Simulation summary

* vacuum-separated HfO₂ (100) slab containing 6 cation planes and constructed from the antipolar orthorhombic structure (space group Pbca), indexed with a = 10.0 Å, b = 5.2 Å, c = 5.0 Å, clean slab biaxially strained by -3%: r2SCAN+rVV10 (remark: the same calculation in HSE06 missed its lab check; it may have no barrier to the lower form; only metastable; the k-mesh can miss a band edge) ionisation energy (from the bulk band edge, mean of both faces) 8.26 eV
* Pca2_1 Hf₀.₅Zr₀.₅O₂ (100) slab in vacuum (6 cation layers), polarization along the c axis, alternating Hf/Zr layers, coverage of 2 NH₃ per 26 Å² on each surface: one-shot HSE06 on r2SCAN+rVV10 orbitals and geometries (remark: this method missed its lab check; sensitive to the arrangement of H; the k-mesh can miss a band edge) ionisation energy (from the bulk band edge, polarization's positive face) 4.89 eV, ionisation energy (from the bulk band edge, polarization's negative face) 5.61 eV
* T-phase (P42/nmc) ZrO₂ (110) film with 5 layers of metal ions and vacuum on both sides, symmetry-restricted bare slab, Miller indices for a 3.6 × 3.6 × 5.2 Å cell: r2SCAN+rVV10 (remark: the same calculation in HSE06 missed its lab check; keeps its phase only while its symmetry is held; the k-mesh can miss a band edge) ionisation energy (from the bulk band edge, mean of both faces) 8.09 eV